AlGa3TiO8 (space group Cm)
functional: SevenNet-0 (machine-learned potential)
bulk modulus: 150 GPa